{"formula": "orthorhombic LaGaO3(100) on a cubic SrTiO3(110) substrate", "xc": "r²SCAN+rVV10", "remark": "this method missed its lab check", "valence band offset (film relative to the substrate) [eV]": -0.22, "conduction band offset (film relative to the substrate) [eV]": 1.98}
{"formula": "Y2SiO5(−111) covered by Cr(110)", "xc": "r²SCAN+rVV10", "interface spacing [Å]": 1.61}
{"formula": "monolayer GeS on Cu(100)", "xc": "r²SCAN+rVV10 with HSE06 band edges", "remark": "this method failed a lab check: a barrier's change between two contacts, against spectra", "φ_Bn [eV]": 0.879, "φ_Bp [eV]": 1.521}
{"formula": "Si(100) with a WSi2 overlayer, with Au segregated at the interface", "xc": "r2SCAN", "interfacial energy per unit area (γ_int) [J/m²]": 1.67}
{"formula": "ZnO(000-1) with an YSe overlayer", "xc": "r2SCAN", "interfacial energy per unit area (γ_int) [J/m²]": -3.65}
{"formula": "CdS(000-1) with a Hf2Ga3 overlayer", "xc": "r2SCAN", "interfacial energy per unit area (γ_int) [J/m²]": 0.22}
{"formula": "orthorhombic HfSi2(010) on an orthorhombic KCuO2(010) substrate", "xc": "r²SCAN+rVV10", "remark": "this method failed a lab check: work of separation", "ideal work of separation (W_sep) [J/m²]": 3.55}
{"formula": "3C-SiC(100) with a Rh overlayer", "xc": "r²SCAN with HSE06 band edges", "remark": "this method failed its lab check", "φ_Bn [eV]": 0.86, "φ_Bp [eV]": 1.36}
{"formula": "β-Ta2N(11-2-1) on a tetragonal Pt2Si(101) substrate", "xc": "r²SCAN+rVV10", "ideal work of separation (W_sep) [J/m²]": 3.28, "minimum distance across the interface d_min [Å]": 2.60, "contact potential [eV]": -0.73}
{"formula": "tetragonal WSi2(001) on a cubic Lu2Ti2O7(100) substrate", "xc": "r²SCAN+rVV10", "minimum distance across the interface d_min [Å]": 1.64, "interface dipole potential [eV]": -0.68}
{"formula": "hexagonal CdSe(11-20) on a trigonal CaSb2O6(10-12) substrate", "xc": "r²SCAN+rVV10 with HSE06 band edges", "valence band offset (film relative to the substrate) [eV]": 2.83, "conduction band offset (film relative to the substrate) [eV]": -0.52}
{"formula": "GaAs1−xPx (x = 0.375)/In0.3125Al0.6875As0.0625P0.9375 interface (substrate: GaAs(001))", "xc": "HSE06 with spin–orbit coupling", "conduction band offset (second layer relative to the first layer) [eV]": -0.190, "valence band offset (first layer relative to the second layer) [eV]": 0.659, "calculated band gap E_g of the first layer [eV]": 1.605, "calculated band gap E_g of the second layer [eV]": 2.074}